Computed values

LDA run on cubic CoSbZr (No. 216), lattice parameters set to ZrCoBi values finished: mh* (harmonic average over directions) = 1.243 m0, highest spin magnetic moment among all atomic sites = 0.000 μ_B
PBE run on monoclinic CdO4Zn3 (No. 8) finished: effective mass of electrons = 0.08 m0
r2SCAN run on GaAlN2 (Pmc21), -1% uniaxial strain along [010] finished: effective mass of electrons = 0.26 m0
SCAN run on Hf2ZrCN (R3m), -0.5% biaxial strain in the (0001) plane finished: volume = 14.4 Å3/atom
r2SCAN run on trigonal AlAs3Ga2 (No. 156) finished: formation enthalpy = -0.52 eV/atom
LDA run on cubic Te (No. 221) finished: DOS within ~0.2 eV of EF = 0.543 states/eV per atom, average vF = 16.17 10⁵ m/s
Stillinger-Weber (force field) run on S2W, two-dimensional structure, -0.75% equibiaxial in-plane strain (remark: without LO-TO splitting) finished: ω_max(Γ) = 486 1/cm
PBE run on orthorhombic Al2AsN (No. 31) finished: calculated band gap = 0.00 eV
WC run on orthorhombic CoLa2PdSi4 (No. 38) finished: DOS within ~0.2 eV of EF = 0.361 states/eV per atom
PBE run on B1 InN, input structure: Pmmn, No. 59 finished: DOS within ~0.4 eV of EF = 0.039 states/eV per atom, energy relative to zinc blende = 204.6 meV per atom
PBEsol run on HfNbO4 (P4/mmm) finished: DOS within ~0.2 eV of EF = 0.732 states/eV per atom
PBE run on monoclinic GeO8Si2Sn (No. 5), -1.5% (001) biaxial strain finished: a-axis lattice constant = 7.182 Å, lattice parameter b = 7.164 Å, c lattice constant = 7.395 Å, mass density = 3.277 g/cm3, average nearest-neighbor distance = 1.674 Å, minimum distance from O to its nearest neighbors = 1.635 Å
PBEsol run on rhombohedral Nb3O8Ru (No. 148) finished: formation enthalpy = -2.19 eV/atom
PBE run on Li2TaNbO6 (C2), +1.5% uniaxial strain along [010] finished: distance from lithium to the furthest atom in its first coordination sphere = 2.068 Å, mean transverse normal strain = -0.113 %
PBE run on InNbS4 (Cmmm), at 4 GPa finished: volume = 21.7 Å3/atom
PW91 run on Cu3TaAs2I2 (Cmm2), +1.5% biaxial strain in the (010) plane, other dimensions held finished: mh* (harmonic average over directions) = 0.521 m0, energy relative to the unstrained structure = 2.713 meV per atom, mean biaxial stress (tension positive) = 1.073 GPa
PET-OMat-S (machine-learned potential) run on hexagonal Ir6ReV (No. 187), +0.75% (10-10) biaxial strain finished: energy relative to the unstrained structure = 3.641 meV per atom, mean biaxial stress (tension positive) = 5.297 GPa
PET-OMat-S (machine-learned potential) run on monoclinic AsIn2Sb (No. 8) finished: formation enthalpy = 0.00 eV/atom
LAK run on Bi5SbSe9, two-dimensional structure (remark: doubtful: it includes the strain energy of another functional's geometry) finished: formation enthalpy = -0.25 eV/atom
MACE-MPA-0 (machine-learned potential) run on monoclinic Hf5N5O2 (No. 12), -1.5% uniaxial deformation along [010] finished: energy relative to the unstrained structure = 3.421 meV per atom, uniaxial stress (tension positive) = -6.356 GPa
PBE run on monoclinic Pb4SeTe5Zn2 (No. 6), -0.5% uniaxial deformation along [100] (remark: doubtful) finished: mh* (harmonic average over directions) = 0.490 m0
LDA run on rhombohedral In5N7Y2 (No. 166) finished: volume = 12.8 Å3/atom
PBE run on tetragonal Fe3MnNi4 (No. 139) finished: total magnetic moment per atom = 1.69 Bohr magnetons per atom
PBEsol run on monoclinic Co2CuNi3 (No. 12) finished: formation enthalpy = 0.03 eV/atom